Simulation summary

| Crystal | Space group | Theory | Result |
|---|---|---|---|
| orthorhombic ordered LaSe0.75S0.25 | #65 | r2SCAN+rVV10 | D(E_F) 0.54 per eV per atom |
| ScCoSb | P63mc | r2SCAN | magnitude of the Co spin magnetic moment with spin-orbit coupling 1.13 μ_B |